- LaBSe3 (Pna21): r²SCAN volume 24 Å³ per atom
- AgBiF4 (P4/mmm): r²SCAN volume 15 Å³ per atom
- Rb3CuF6 (I4/m): r²SCAN volume 18 Å³ per atom
- Ba3ZnIr2O9 (P63/mmc): r²SCAN volume 14 Å³ per atom